Simulation summary

| crystal | space group | system | functional | remark | energy of formation [eV/atom] |
|---|---|---|---|---|---|
| TiNi5 | Cmmm | - | DFT-HSE06 | - | -0.2 |
| TiMoS2TeSe | P3m1, trigonal | 1:1 superlattice | rVV10 | - | -0.8 |
| Ni2AlSi2 | P-3m1, trigonal | - | DFT-HSE06 | doubtful: it includes the strain energy of another functional's geometry | -0.5 |
| Hf2Nb2C2SeS | P3m1, trigonal | 2:2 superlattice | mBEEF | - | -1.0 |